At the rev-vdW-DF2 level, the elementary step CH₂C(CH₂)CH₂O* + O* → CH₂C(CH)CH₂O* + OH* on Ru(101̄5) (remark: not checked against measurements) shows a reaction energy (each species adsorbed separately) of 0.32 eV.